Computed values

Crystal; Case; Functional; Remark; Molecular ΔE_ads (negative for binding) [eV]
a-SiO2 slab with 4.1 surface OH per nm²; "MoOF4 adsorbed on a full inhibitor layer of bis(dimethylamino)dimethylsilane (bound by SiMe2(NMe2)2 + H* → SiC4H12N* + C2H7N; 2.1 per nm²), surface cell area 1.45 nm²"; HSE06-D3(BJ)//r2SCAN+rVV10; "not checked against measurements; one patch of a glass that a learned potential made; the slab has a lower form"; -0.97